Computed values

Ga dangling bond (backed by two As and one O) with Si in place of the Ga near the interface of Al2O3 on Ga-terminated GaAs(001), within GaAs at 0.5 Å from interface 2, formed by Al₂O₃ and the lower GaAs(001) surface ending in a cation plane
functional: HSE06 hybrid DFT
remark: one site in one model; a hybrid's energy for a metal is a doubtful reference; not checked against measurements
passivation reaction energy (negative if exothermic) exchanging atoms with Si and α-Ga (Fermi level at mid-gap of GaAs): 0.28 eV